Simulation summary

FLuO$_{3}$Se [P2$_{1}$/m, No. 11], (100) facet, 8.5 Å film; r2SCAN; ionisation energy 7.66 eV
Ca2SF2, (11-20) film, about 10 Å thick (on the ordered crystal's own axes), with Pb for the outermost Ca; PBEsol; ionisation energy 5.03 eV
bismuth trifluoride [Cmcm, No. 63], (110) facet, 13.7 Å film; r2SCAN+D4+SOC; ionisation energy 7.79 eV
SnZnSe2 [P63mc], sheet, 3 layers; r2SCAN+D3(BJ) (remark: doubtful); ionisation energy 6.45 eV
CdPb$_{2}$STe$_{2}$ [P-3m1, No. 164], (11-20) facet, 13.0 Å film; PBEsol (remark: doubtful: the cells may differ in a second way, such as a distortion that only some of them made, so their differences needn't come from the stated change); ionisation energy 4.87 eV
AlAsCdSe [R3m, No. 160], (11-20) facet, 8.2 Å film; LAK; ionisation energy 5.85 eV
ordered In$_{0.25}$Al$_{0.75}$Sb [R3m, No. 160], (11-20) facet, 11.1 Å film; HSE06; ionisation energy 5.15 eV
Na$_{2}$PdH$_{4}$ (sodium palladium hydride) [I4/mmm, No. 139], (100) facet, 13.1 Å film; LDA; ionisation energy 5.90 eV
CsAcS2 [R-3m], (11-20) surface, 6.6 Å film; r2SCAN+rVV10; ionisation energy 3.90 eV
CsBeF$_{3}$ (cesium beryllium fluoride) [P2$_{1}$2$_{1}$2$_{1}$, No. 19], (100) facet, 7.2 Å film; sX-LDA; ionisation energy 9.32 eV
arsenic triselenide, ultrathin sheet; PBEsol+D3; ionisation energy 5.38 eV
AsGa$_{2}$InN$_{2}$ [P3m1, No. 156], (11-20) facet, 3.6 Å film; optB88-vdW; ionisation energy 5.44 eV
Cs2NaCrF6 [Fm-3m], (110) surface, 12.2 Å film; PBEsol; ionisation energy 4.23 eV
PtPdTe2Se2 [P21/c], (010) surface, 6.5 Å film; PBEsol (remark: doubtful: this method may have relaxed the cell to another structure than the given one); ionisation energy 4.92 eV
intermetallic FrNa$_{2}$Bi [Pmmn, No. 59], (100) facet, 8.2 Å film; HSE06 (remark: doubtful: this k-mesh is coarse for a metal); ionisation energy 3.20 eV
Rb4Au2O [C2/m], (010) surface, 10.8 Å film; r2SCAN+D3(BJ); ionisation energy 2.68 eV